Calculated properties

| compound | symmetry | functional | remark | negative of the reaction energy (−ΔEr) with solid S [eV per S atom] |
|---|---|---|---|---|
| MoNiSi | Pnma | r2SCAN | the crystal is unstable | 1.26 |